compound, space group, case, functional, density of states within about 0.2 eV of the Fermi level [states/eV per atom]
VNbTaSi6, P2, -, r2SCAN, 0.395
MgCu6Zn, P4/mmm, +0.8% biaxial strain in the (110) plane, r²SCAN+D4, 0.285